First-principles data

* Mg2Sc2Hf [I4/mmm]: GGA-PBEsol D(E) averaged from about 0.2 eV below to about 0.2 eV above E_F 0.876 states/eV per atom
* CoSn2 [I4/mcm], -0.75% uniaxial strain along [001]: GGA-PBEsol D(E) averaged from about 0.2 eV below to about 0.2 eV above E_F 0.478 states/eV per atom, E_strained − E_unstrained 0.520 meV per atom, uniaxial stress (tension positive) -1.423 GPa